Simulation summary

Calculations on NiIn3 (No. 123) with PBE yield an elastic modulus C33 of 74.63 GPa, an elastic modulus C44 of 3.25 GPa, a free-carrier plasma energy averaged over all directions of 6.893 eV, an ωp (basal plane) of 7.115 eV, an ωp ∥ c of 6.427 eV and a ⟨ρλ⟩ (orientational average) of 9.912 10⁻¹⁶ Ω m².
Calculations on ordered Mg0.75Cd0.25CuO2 (No. 38) with r2SCAN yield a density of states N(E) averaged over approximately EF ± 0.4 eV of 0.276 states/eV per atom.
With AM05, we obtain for Pt3Au (No. 221) a bulk modulus B0 of 254 GPa.
Calculations on Pb6SSe3Te2 (No. 6) with mBJ (remark: doubtful) yield a me* of 0.18 mₑ.
Calculations on Mg5ZnS6 (No. 65) with PBEsol yield a computed minimum direct band gap of 1.604 eV.
With rev-vdW-DF2, we obtain for Pb2ZnTe3 (I-4m2) a formation energy per atom of -0.20 eV per atom.
With HSE06@PBE, we obtain for ZnF2 (Fm-3m) a computed bandgap energy of 5.52 eV. When ZnF2 (P42/mnm) is measured, the band gap is 7.0 eV.
Calculations on Ga2AlInSe6 (Cm) with PBE yield a directional harmonic mean hole mass ⟨1/mh*⟩⁻¹ of 0.807 mₑ.